Computed values

SCAN+rVV10 gives the YbPtGe(010) surface (Pnma, #62) (6.5 Å film) a work function Φ of 4.05 eV.